InCaTl₂Cl₅ (Cmc2₁) by r²SCAN+rVV10 -> mean Bader charge (Tl) 0.73 e, mean Bader charge (Ca) 1.60 e, mean Bader charge (In) 0.77 e, mean Bader charge (Cl) -0.76 e